Simulation summary

formula & space group & system & method & ionization potential [eV] \\
\hline
ZrBrCl & P21/m & sheet, 1 layer & DFT-LDA & 4.68 \\
RbNaSe(100) slab & P4/nmm & 7.2 Å thick film & HSEsol & 4.29 \\
CdHfF6 & - & (001)-oriented slab, approx. thickness 8 Å, H instead of the outermost F & HSE06 hybrid DFT & 7.93 \\
SnZrBr6(11-20) slab & R-3 & 17.1 Å thick film & DFT (PBEsol) & 6.46 \\